DFT results

Within HSE06, beta-mercury sulfide ((001) in-plane biaxial strain of +0.75%) (remark: doubtful: the k-mesh, or the interpolation on it, may be too coarse) is found to have a strain energy per atom of 0.722 meV/atom and an average of the two in-plane principal stresses (tension taken as positive) of 0.537 GPa.